calcium peroxide (space group Cmcm), at the lattice parameters of SrO<sub>2</sub>; DFT-r2SCAN (remark: without LO-TO splitting); highest Γ-point phonon frequency 849 1/cm